At the transition-state theory on HSE06-D3(BJ)//r2SCAN+rVV10 with a ωB97M-V cluster correction level, the etch step (*O)SiF3 + Cl(g) → *O• + SiClF3(g) (Cl• breaking the last Si-O back bond, from the Si side; once the site has reacted with 2 HF) on amorphous SiO2 with 4.1×10¹⁴ F atoms/cm² (starting geometry around one Si atom: Si-F bonds of 1.56, 1.57 and 1.57 Å, Si-O bond of 1.60 Å, in a cell of 1.45 nm²) (remark: r2SCAN+rVV10 missed its lab check on barriers; one patch of a glass that a learned potential made; one site of one small amorphous model; semilocal DFT tends to lower or remove radicals' barriers; the products lie above the transition state; the surface is metastable, as it has a lower form; without the halogen atom's spin-orbit coupling) shows a log10 of the reaction rate per free site (s⁻¹) from the gas at 1 Torr and 25 °C of -20.1, a log10 of the reaction rate per free site (s⁻¹) from the gas at 1 Torr and 250 °C of -9.8 and a log10 of the reaction rate per free site (s⁻¹) from the gas at 1 Torr and 600 °C of -4.2.